Calculated properties

crystal; symmetry; functional; result
Sr2Pd3Zn5; Ibam; DFT-r2SCAN; "states at the Fermi level per eV per atom of its element (Sr 4d) 0.53; states at the Fermi level per eV per atom of its element (Pd 4d) 0.16; states at the Fermi level per eV per atom of its element (Zn 3d) 0.008"
CoNi₂Bi₂S₂; C2/m, No. 12; DFT-r2SCAN; "states at the Fermi level per eV per atom of its element (Co 3d) 0.59; states at the Fermi level per eV per atom of its element (Ni 3d) 0.23; states at the Fermi level per eV per atom of its element (Bi 6s) 0.016; states at the Fermi level per eV per atom of its element (Bi 6p) 0.28; states at the Fermi level per eV per atom of its element (S 3p) 0.14"